Simulation summary

[PBEsol] ordered In₀.₇₅Ga₀.₂₅S in I4̄2m: formation energy = -0.5 eV atom⁻¹